First-principles data

1. ordered In0.5Ga0.5AlO3 (C2/c): r2SCAN κ_lat along the a axis at room temperature from the phonon Boltzmann equation in r2SCAN 5.84 W/m-K, lattice thermal conductivity along the b axis at room temperature (BTE, r2SCAN) 5.38 W/m-K, phonon thermal conductivity along the c axis at room temperature from r2SCAN Boltzmann transport calculations 7.46 W/m-K, phonon mean free path at 50% cumulative lattice thermal conductivity at room temperature (BTE, r2SCAN) 49.1 nm, Tr(κ_L)/3 of the isotopically pure material at room temperature (BTE, r2SCAN functional) 6.31 W/m-K, 4-phonon to total scattering rate ratio for heat-carrying modes (phonon BTE, r2SCAN, 300 K) 5.6 %
2. SrZnAs2O7 (P21/c): r2SCAN κ_lat along the a axis at room temperature from the phonon Boltzmann equation in r2SCAN 2.47 W/m-K, lattice thermal conductivity along the b axis at room temperature (BTE, r2SCAN) 2.18 W/m-K, phonon thermal conductivity along the c axis at room temperature from r2SCAN Boltzmann transport calculations 2.08 W/m-K, phonon mean free path at 50% cumulative lattice thermal conductivity at room temperature (BTE, r2SCAN) 24.9 nm, Tr(κ_L)/3 of the isotopically pure material at room temperature (BTE, r2SCAN functional) 2.15 W/m-K, 4-phonon to total scattering rate ratio for heat-carrying modes (phonon BTE, r2SCAN, 300 K) 7.2 %